DFT results

r²SCAN with HSE06 band edges predicts that Cu vacancy in BiCuOSe in P4/nmm has a (0/-1) acceptor level above the valence band of 0.00 eV and a (0/-1) acceptor level below the conduction band of 1.13 eV.
DD-RSH-CAM gives a vacancy on the oxygen sublattice in orthorhombic lanthanum yttrium oxide in Pnma, #62 (site 8d at 0.19 0.57 0.69) (remark: further charges may be stable) a (+2/+1) double donor level above the valence band of 4.10 eV, a (+2/+1) double donor level below the conduction band of 3.53 eV, a (+1/0) donor level above the valence band of 5.09 eV, a (+1/0) donor level below the conduction band of 2.54 eV, a (0/-1) acceptor level above the valence band of 6.19 eV and a (0/-1) acceptor level below the conduction band of 1.44 eV.